DFT results

B3PW91 run on Bi2GeO5 (Cmc21) finished: theoretical band gap = 4.05 eV; vs experiment: Bi2GeO5 (orthorhombic, Cmc21): optical gap 3.35 eV (powder, nanostructure, from absorption edge near 370 nm, nanosheet microflowers, UV-vis diffuse reflectance)
HSE03 run on FeAu2In (Pmmm), ε_[100] = +3%, uniaxial finished: theoretical band gap = 0.00 eV
DFT (LDA) run on InAl3S4 (P63mc) finished: theoretical band gap = 1.22 eV
DFT (LDA) run on NbO2, 2D form finished: theoretical band gap = 0.00 eV
DFT (r2SCAN) run on Sr2NiO4 (I4/mmm), NM calculation finished: theoretical band gap = 0.00 eV
DFT-PBEsol run on Nb2CoIr (Pmn21), (010) plane strained biaxially by -3% finished: theoretical band gap = 0.00 eV
hybrid DFT (HSE06) run on SrCaTi4O8 (Amm2) (remark: doubtful) finished: theoretical band gap = 0.74 eV
DFT (r2SCAN) run on Ba2FeF6 (I4/mmm), spins alternating (110) planes finished: theoretical band gap = 1.43 eV
DFT-PBEsol run on Ti2Zn3Al3 (Pmmm) finished: theoretical band gap = 0.00 eV
DFT (LDA) run on SrAg2Pt (Cmcm), in the unit cell of SrMg2Pt finished: theoretical band gap = 0.00 eV
DFT (r2SCAN) run on Lu3Cu3SeS5 (P31m), +4.5% shear, axes [1-100] and [11-20] finished: theoretical band gap = 1.54 eV
DFT (LDA) run on YFe2GeP (I4mm) finished: theoretical band gap = 0.00 eV